PBEsol on HSE06 geometries gives the Tc(Zr) defect in monoclinic ZrO2 (charge -1, spin 1, about C1 symmetry, nucleus: Zr with 7 O at 2.06 to 2.28 Å, 3.34 Å from the atom with the most spin) (remark: hardly checked against measurements for such a metal; the isotropic part is numerically unsure by about 3 MHz; the isotropic part lacks core polarization) an isotropic ⁹¹Zr hyperfine coupling a of -5.54 MHz.